Computed values

r²SCAN+rVV10 predicts that KAmSiS4 in P21 has a density-of-states mass of conduction electrons of 6.7 m_e, an effective density of states in the conduction band at room temperature of 4.4e+20 per cm³, an energy of the next same-spin conduction band above the lowest conduction band of 0.00 eV, an energy of the opposite-spin conduction band minimum above the CBM of 2.63 eV, an effective mass of a hole (m*_h) of 3.9 m_e and a valence band DOS mass of 4.5 m_e.

r²SCAN+rVV10 gives C6H7BrO4 in P-1 a density-of-states mass of conduction electrons of 5.8 m_e, an effective density of states in the conduction band at room temperature of 3.5e+20 per cm³, an energy offset of the second conduction band from the first of 0.08 eV, an effective mass of a hole (m*_h) of 7.8 m_e, a valence band DOS mass of 8.3 m_e and an effective density of states for holes at room temperature of 6e+20 per cm³.

r²SCAN+U predicts that NiAlCrO4 (nickel aluminum chromium oxide) in P4122 has a density-of-states mass of conduction electrons of 3.4 m_e, an effective density of states in the conduction band at room temperature of 1.6e+20 per cm³, an energy of the next same-spin conduction band above the lowest conduction band of 0.00 eV, an effective mass of a hole (m*_h) of 17 m_e, a valence band DOS mass of 20 m_e and an effective density of states for holes at room temperature of 2.2e+21 per cm³.

r2SCAN gives Rb3Li2RhF9 (rubidium lithium rhodium fluoride) in P-3m1 a density-of-states mass of conduction electrons of 7.3 m_e, an effective density of states in the conduction band at room temperature of 4.9e+20 per cm³, an energy of the next same-spin conduction band above the lowest conduction band of 2.47 eV, an energy of the opposite-spin conduction band minimum above the CBM of 2.30 eV, an effective mass of a hole (m*_h) of 29 m_e and a valence band DOS mass of 16 m_e.

r²SCAN+rVV10 predicts that AgAlTe2 in I-42d has a density-of-states mass of conduction electrons of 0.14 m_e, an effective density of states in the conduction band at room temperature of 1.4e+18 per cm³, an energy offset of the second conduction band from the first of 0.41 eV, an effective mass of a hole (m*_h) of 0.57 m_e, a valence band DOS mass of 0.60 m_e and an effective density of states for holes at room temperature of 1.2e+19 per cm³.

r2SCAN predicts that Na2Np2VS6 (sodium neptunium vanadium sulfide) in C2/m has a density-of-states mass of conduction electrons of 9.9 m_e, an effective density of states in the conduction band at room temperature of 7.9e+20 per cm³, an energy of the next same-spin conduction band above the lowest conduction band of 0.00 eV, an energy of the opposite-spin conduction band minimum above the CBM of 0.88 eV, an effective mass of a hole (m*_h) of 7.6 m_e and a valence band DOS mass of 4.1 m_e.

r²SCAN+U gives CsNa2CrO4 (cesium sodium chromium oxide) in I-42m a density-of-states mass of conduction electrons of 4.4 m_e, an effective density of states in the conduction band at room temperature of 2.3e+20 per cm³, an energy of the next same-spin conduction band above the lowest conduction band of 0.84 eV, an effective mass of a hole (m*_h) of 8.5 m_e, a valence band DOS mass of 8.9 m_e and an effective density of states for holes at room temperature of 6.6e+20 per cm³.

r²SCAN+U predicts that TbNi(SO4)(OH)3 in P212121 has a density-of-states mass of conduction electrons of 21 m_e, an effective density of states in the conduction band at room temperature of 2.5e+21 per cm³, an energy of the next same-spin conduction band above the lowest conduction band of 0.00 eV, an energy of the opposite-spin conduction band minimum above the CBM of 0.60 eV, an effective mass of a hole (m*_h) of 6.2 m_e and a valence band DOS mass of 5.7 m_e.

r2SCAN predicts that SrPa2PuO8 (strontium protactinium plutonium oxide) in I-4m2 has a density-of-states mass of conduction electrons of 3.3 m_e, an effective density of states in the conduction band at room temperature of 1.5e+20 per cm³, an energy of the next same-spin conduction band above the lowest conduction band of 0.05 eV, an energy of the opposite-spin conduction band minimum above the CBM of 0.75 eV, an effective mass of a hole (m*_h) of 2.4 m_e and a valence band DOS mass of 2.7 m_e.

r2SCAN predicts that MnRh2Se4 in Fd-3m has a density-of-states mass of conduction electrons of 0.73 m_e, an effective density of states in the conduction band at room temperature of 1.6e+19 per cm³, an energy of the next same-spin conduction band above the lowest conduction band of 0.16 eV, an effective mass of a hole (m*_h) of 2.1 m_e, a valence band DOS mass of 6.7 m_e and an effective density of states for holes at room temperature of 4.3e+20 per cm³.

r2SCAN predicts that Sc2O2Te in I4/mmm has a density-of-states mass of conduction electrons of 3.1 m_e, an effective density of states in the conduction band at room temperature of 1.4e+20 per cm³, an energy offset of the second conduction band from the first of 0.90 eV, an effective mass of a hole (m*_h) of 0.40 m_e, a valence band DOS mass of 2.6 m_e and an effective density of states for holes at room temperature of 1.1e+20 per cm³.

r2SCAN predicts that AcNF in C2/m has a density-of-states mass of conduction electrons of 1.6 m_e, an effective density of states in the conduction band at room temperature of 5e+19 per cm³, an energy offset of the second conduction band from the first of 1.95 eV, an effective mass of a hole (m*_h) of 1.1 m_e, a valence band DOS mass of 2.4 m_e and an effective density of states for holes at room temperature of 9.4e+19 per cm³.

r2SCAN predicts that ordered CaGe0.5Si0.5N2 in I-4 has a density-of-states mass of conduction electrons of 0.38 m_e, an effective density of states in the conduction band at room temperature of 5.8e+18 per cm³, an energy offset of the second conduction band from the first of 0.37 eV, an effective mass of a hole (m*_h) of 1.9 m_e, a valence band DOS mass of 3.4 m_e and an effective density of states for holes at room temperature of 1.6e+20 per cm³.

r2SCAN predicts that BiGa3(BO3)4 in R32 has a density-of-states mass of conduction electrons of 2.4 m_e, an effective density of states in the conduction band at room temperature of 9.6e+19 per cm³, an energy offset of the second conduction band from the first of 0.55 eV, an effective mass of a hole (m*_h) of 2.1 m_e, a valence band DOS mass of 3.5 m_e and an effective density of states for holes at room temperature of 1.6e+20 per cm³.

r2SCAN predicts that YAuO2 (yttrium gold oxide) in P63/mmc has a density-of-states mass of conduction electrons of 1.1 m_e, an effective density of states in the conduction band at room temperature of 3e+19 per cm³, an energy offset of the second conduction band from the first of 0.38 eV, an effective mass of a hole (m*_h) of 1.2 m_e, a valence band DOS mass of 9.4 m_e and an effective density of states for holes at room temperature of 7.2e+20 per cm³.

r2SCAN predicts that defect zinc-blende Si3P4 has a density-of-states mass of conduction electrons of 0.96 m_e, an effective density of states in the conduction band at room temperature of 2.3e+19 per cm³, an energy offset of the second conduction band from the first of 0.00 eV, an effective mass of a hole (m*_h) of 0.48 m_e, a valence band DOS mass of 1.3 m_e and an effective density of states for holes at room temperature of 3.8e+19 per cm³.

r2SCAN gives BaSnF6 in R-3m a density-of-states mass of conduction electrons of 0.63 m_e, an effective density of states in the conduction band at room temperature of 1.3e+19 per cm³, an energy offset of the second conduction band from the first of 4.24 eV, an effective mass of a hole (m*_h) of 3.2 m_e, a valence band DOS mass of 3.9 m_e and an effective density of states for holes at room temperature of 2e+20 per cm³.

r²SCAN+rVV10 predicts that K3PaBr6 (potassium protactinium bromide) in P21/c has a density-of-states mass of conduction electrons of 0.79 m_e, an effective density of states in the conduction band at room temperature of 1.8e+19 per cm³, an energy of the next same-spin conduction band above the lowest conduction band of 0.01 eV, an energy of the opposite-spin conduction band minimum above the CBM of 0.08 eV, a valence band DOS mass of 21 m_e and an effective density of states for holes at room temperature of 2.5e+21 per cm³.

r²SCAN+rVV10 gives C14H10N4O3 in P-1 a density-of-states mass of conduction electrons of 7.9 m_e, an effective density of states in the conduction band at room temperature of 5.6e+20 per cm³, an energy offset of the second conduction band from the first of 0.03 eV, an effective mass of a hole (m*_h) of 3.9 m_e, a valence band DOS mass of 4.2 m_e and an effective density of states for holes at room temperature of 2.2e+20 per cm³.

r²SCAN+rVV10 predicts that ordered Sr2.5Ca0.5Sb2 in C2/m has a density-of-states mass of conduction electrons of 0.89 m_e, an effective density of states in the conduction band at room temperature of 2.1e+19 per cm³, an energy offset of the second conduction band from the first of 0.39 eV, an effective mass of a hole (m*_h) of 0.31 m_e, a valence band DOS mass of 1.2 m_e and an effective density of states for holes at room temperature of 3.4e+19 per cm³.

r2SCAN predicts that Fr2RaAm2O7 (francium radium americium oxide) in I4/mmm has a density-of-states mass of conduction electrons of 19 m_e, an effective density of states in the conduction band at room temperature of 2e+21 per cm³, an energy of the next same-spin conduction band above the lowest conduction band of 0.00 eV, an effective mass of a hole (m*_h) of 4.9 m_e, a valence band DOS mass of 9.9 m_e and an effective density of states for holes at room temperature of 7.8e+20 per cm³.

r²SCAN+rVV10 gives ordered Hg0.5Zn0.5Se in I-42d a density-of-states mass of conduction electrons of 0.051 m_e, an effective density of states in the conduction band at room temperature of 2.9e+17 per cm³, an energy offset of the second conduction band from the first of 2.21 eV, an effective mass of a hole (m*_h) of 0.62 m_e, a valence band DOS mass of 0.94 m_e and an effective density of states for holes at room temperature of 2.3e+19 per cm³.

r2SCAN predicts that ordered Zr0.5Ti0.5O2 in I41md has a density-of-states mass of conduction electrons of 6.8 m_e, an effective density of states in the conduction band at room temperature of 4.4e+20 per cm³, an energy offset of the second conduction band from the first of 0.00 eV, an effective mass of a hole (m*_h) of 2.0 m_e, a valence band DOS mass of 2.1 m_e and an effective density of states for holes at room temperature of 7.5e+19 per cm³.

r2SCAN gives CaMg30ZnO32 in P4/mmm a density-of-states mass of conduction electrons of 0.37 m_e, an effective density of states in the conduction band at room temperature of 5.6e+18 per cm³, an energy offset of the second conduction band from the first of 2.24 eV, an effective mass of a hole (m*_h) of 2.1 m_e, a valence band DOS mass of 5.4 m_e and an effective density of states for holes at room temperature of 3.1e+20 per cm³.

r2SCAN predicts that Ir2Cd3H12 in P1 has a density-of-states mass of conduction electrons of 1.5 m_e, an effective density of states in the conduction band at room temperature of 4.5e+19 per cm³, an energy offset of the second conduction band from the first of 0.63 eV, an effective mass of a hole (m*_h) of 0.71 m_e, a valence band DOS mass of 1.1 m_e and an effective density of states for holes at room temperature of 2.7e+19 per cm³.

r²SCAN+rVV10 predicts that CuAuGa2Te4 (copper gold gallium telluride) in I-4 has a density-of-states mass of conduction electrons of 0.044 m_e, an effective density of states in the conduction band at room temperature of 2.3e+17 per cm³, an energy offset of the second conduction band from the first of 1.19 eV, an effective mass of a hole (m*_h) of 0.44 m_e, a valence band DOS mass of 0.92 m_e and an effective density of states for holes at room temperature of 2.2e+19 per cm³.

r²SCAN+rVV10 gives NaTlPb2Br6 (sodium thallium lead bromide) in R3 a density-of-states mass of conduction electrons of 2.8 m_e, an effective density of states in the conduction band at room temperature of 1.2e+20 per cm³, an energy offset of the second conduction band from the first of 0.00 eV, an effective mass of a hole (m*_h) of 0.64 m_e, a valence band DOS mass of 0.61 m_e and an effective density of states for holes at room temperature of 1.2e+19 per cm³.

r2SCAN predicts that Mg10TiSnO8(BO3)4 in C2/m has a density-of-states mass of conduction electrons of 16 m_e, an effective density of states in the conduction band at room temperature of 1.6e+21 per cm³, an energy offset of the second conduction band from the first of 0.01 eV, an effective mass of a hole (m*_h) of 8.3 m_e, a valence band DOS mass of 9.6 m_e and an effective density of states for holes at room temperature of 7.4e+20 per cm³.

r²SCAN+U gives Mn3OF5 in P-1 a density-of-states mass of conduction electrons of 5.2 m_e, an effective density of states in the conduction band at room temperature of 3e+20 per cm³, an energy of the next same-spin conduction band above the lowest conduction band of 0.50 eV, an energy of the opposite-spin conduction band minimum above the CBM of 2.44 eV, an effective mass of a hole (m*_h) of 3.2 m_e and a valence band DOS mass of 3.5 m_e.

r2SCAN predicts that MgAs2Se4 in C2/m has a density-of-states mass of conduction electrons of 0.23 m_e, an effective density of states in the conduction band at room temperature of 2.7e+18 per cm³, an energy offset of the second conduction band from the first of 0.59 eV, an effective mass of a hole (m*_h) of 0.69 m_e, a valence band DOS mass of 3.6 m_e and an effective density of states for holes at room temperature of 1.7e+20 per cm³.

r2SCAN predicts that 19H-SiC in P3m1 has a density-of-states mass of conduction electrons of 0.90 m_e, an effective density of states in the conduction band at room temperature of 2.1e+19 per cm³, an energy offset of the second conduction band from the first of 0.06 eV, an effective mass of a hole (m*_h) of 1.6 m_e, a valence band DOS mass of 2.2 m_e and an effective density of states for holes at room temperature of 8.4e+19 per cm³. As measured, SiC (alpha, wurtzite, P63mc) has a hole mass of 1 m_e (300 K).

r²SCAN+U predicts that Fe10O11F9 in Pm has a density-of-states mass of conduction electrons of 3.9 m_e, an effective density of states in the conduction band at room temperature of 2e+20 per cm³, an energy of the next same-spin conduction band above the lowest conduction band of 1.49 eV, an energy of the opposite-spin conduction band minimum above the CBM of 1.37 eV, an effective mass of a hole (m*_h) of 2.9 m_e and a valence band DOS mass of 4.4 m_e.